Calculated properties

compound	symmetry	case	method	remark	energy of formation [eV]
BiAuCs$_{2}$	Cmcm	$\mathrm{V_{Bi}}^{0}$ center, 32-atom cell, from the pure elements	LDA	doubtful: it includes the strain energy of another functional's geometry	2.2
Al$_{3}$Mn$_{4}$Ti$_{2}$	P-3m1	$\mathrm{Ti_{Al}}^{0}$ center (next to 8 Mn and 6 Ti), 36-atom cell, from the pure elements	GGA-PBEsol	-	0.3
RbCuF$_{3}$ (rubidium copper trifluoride)	P4/mbm	$\mathrm{Rb_{i}}^{0}$ center, 30-atom cell, from the pure elements	BEEF-vdW	doubtful: it includes the strain energy of another functional's geometry	2.5
ZrCl	-	neutral Cl vacancy in a sheet, 36-atom cell, Zr-rich	r²SCAN	-	0.9
Hf$_{3}$CN$_{2}$	P-1	$\mathrm{V_{Hf}}^{0}$ center (site 1 of 4), 24-atom cell, from the pure elements	GGA-PBEsol	-	4.6
CuPt$_{3}$Ca$_{3}$	Cmcm	$\mathrm{C_{i}}^{0}$ center, 42-atom cell, from the pure elements	r²SCAN	-	1.9
TiTa6W5	Immm	neutral Ti-on-Ta antisite (next to 1 Ti and 7 W), 24-atom cell, from the pure elements	MS1	doubtful: it includes the strain energy of another functional's geometry	0.3
AlZnCu$_{6}$	P-6m2	$\mathrm{C_{i}}^{0}$ center, 24-atom cell, from the pure elements	PET-OMAD-S (machine-learned potential)	-	2.6